DFT (PBEsol) run on perovskite SrTiO3 with 1 Sr replaced by La and 1 Ti by Ga in a supercell of 8 formula units, single SQS realization, relaxed to zero stress then held at constant strain, P1 symmetry, a ≤ b ≤ c in the pseudocubic frame, monodomain state at 0 K (remark: the same calculation in r2SCAN+rVV10 missed its lab check; functionals disagree on how polar it is; seems to include a switch that may be irreversible; the cell is polar, so this may be a frozen ferroelectric's response; omits the quantum motion that keeps real SrTiO3 non-polar) finished: permittivity between fields of ±1 MV/cm (along c) = 209, polarization induced by 1 MV/cm (along c, in the stiffer sense) = 14.02 μC/cm², energy density stored at 1 MV/cm (along c, in the stiffer sense) = 5.04 J/cm³, polarization induced by 1 MV/cm (along c, in the softer sense) = 22.75 μC/cm², energy density stored at 1 MV/cm (along c, in the softer sense) = 6.70 J/cm³
DFT (LDA) run on perovskite-phase SrTiO3, (001) film at +2% biaxial strain, space group Ima2, pseudocubic axes a ≤ b, single domain at 0 K and fixed strain (remark: the same calculation in r2SCAN+rVV10 missed its lab check; the cell is polar, so this may be a frozen ferroelectric's response; omits the quantum motion that keeps real SrTiO3 non-polar) finished: permittivity between fields of ±1 MV/cm (normal to the film) = 86.1, polarization induced by 1 MV/cm (normal to the film) = 7.53 μC/cm², energy density stored at 1 MV/cm (normal to the film) = 3.66 J/cm³
r2SCAN+rVV10 with PBEsol's Born charges and ε∞ run on rutile (100) TiO2/HfO2 SL, 1 and 1 cation planes in turn, stress-free, space group Cmm2, the ideal rutile cell's axes, single domain at 0 K and fixed strain (remark: this method missed its lab check; the cell is polar, so this may be a frozen ferroelectric's response; undoped rutile TiO2 comes out much too soft) finished: permittivity between fields of ±1 MV/cm (normal to the layers) = 36.2, polarization induced by 1 MV/cm (normal to the layers) = 3.12 μC/cm², energy density stored at 1 MV/cm (normal to the layers) = 1.56 J/cm³
r2SCAN+rVV10 with PBEsol's Born charges and ε∞ run on perovskite-phase CaTiO3, (001) film at +2% biaxial strain, space group Pmn21, pseudocubic axes a ≤ b, single domain at 0 K and fixed strain (remark: this method missed its lab check; the cell is polar, so this may be a frozen ferroelectric's response; r2SCAN+rVV10 overestimates undoped CaTiO3's permittivity) finished: permittivity between fields of ±1 MV/cm (normal to the film) = 76.7, polarization induced by 1 MV/cm (normal to the film) = 6.70 μC/cm², energy density stored at 1 MV/cm (normal to the film) = 3.28 J/cm³
DFT (LDA) run on rutile (001) TiO2/SiO2 SL, 1 and 3 cation planes in turn, stress-free, space group Cmmm, the ideal rutile cell's axes a ≤ b, single domain at 0 K and fixed strain (remark: the same calculation in r2SCAN+rVV10 missed its lab check; undoped rutile TiO2 comes out much too soft) finished: permittivity between fields of ±1 MV/cm (normal to the layers) = 16.2, polarization induced by 1 MV/cm (normal to the layers) = 1.35 μC/cm², energy density stored at 1 MV/cm (normal to the layers) = 0.67 J/cm³
DFT (LDA) run on perovskite-phase BaTiO3, single-domain (111) film, -2% epitaxial strain, R3m phase, pseudocubic setting a ≤ b ≤ c, T = 0 K, fixed strain (remark: the same calculation in r2SCAN+rVV10 missed its lab check; seems to include a switch that may be irreversible; the cell is polar, so this may be a frozen ferroelectric's response) finished: permittivity between fields of ±1 MV/cm (normal to the film) = 320, polarization induced by 1 MV/cm (normal to the film, in the stiffer sense) = 8.07 μC/cm², energy density stored at 1 MV/cm (normal to the film, in the stiffer sense) = 3.62 J/cm³
DFT (LDA) run on rock-salt MgO, (001) film clamped to the lattice of VN, space group I4/mmm, pseudocubic axes a ≤ b, single domain at 0 K and fixed strain (remark: not checked against measurements; r2SCAN+rVV10 misses the rise in permittivity seen in real (Be,Mg)O films) finished: permittivity between fields of ±1 MV/cm (normal to the film) = 13.1, polarization induced by 1 MV/cm (normal to the film) = 1.07 μC/cm², energy density stored at 1 MV/cm (normal to the film) = 0.54 J/cm³
DFT (LDA) run on rutile TiO2, (101) film clamped to the lattice of WO2, space group P1, the ideal rutile cell's axes, single domain at 0 K and fixed strain (remark: the same calculation in r2SCAN+rVV10 missed its lab check; undoped rutile TiO2 comes out much too soft) finished: permittivity between fields of ±1 MV/cm (normal to the film) = 113, polarization induced by 1 MV/cm (normal to the film, in the stiffer sense) = 9.87 μC/cm², energy density stored at 1 MV/cm (normal to the film, in the stiffer sense) = 4.94 J/cm³